Crystal  Symmetry  Case  Method  Result
Mo4S5Se2Te  Pm, #6  2D slab, 2 ML  HISS  calculated band gap 1.57 eV
rubidium mercury sulfide (Rb6HgS4)  P63mc, #186  -  r2SCAN  lattice constant a 10.39 Å; lattice constant c 8.016 Å